DFT results

compound, case, method, remark, ¹⁷O C_Q [MHz]
a-InGaZnO4 obtained at a quenching rate of 270 K ps⁻¹, "O atom (bonded to 1 In, 1 Ga and 2 Zn; 2.49 Å from the defect) at an O vacancy holding one H (charge +1; as H on metal; the missing O was bonded to 2 In and 2 Ga; nearest metals Ga at 1.8 Å, In at 2.1 Å, Ga at 2.3 Å, In at 2.5 Å and In at 3.6 Å)", HSE06 on r2SCAN geometries, such values missed their lab check; a learned potential made the glass, 4.70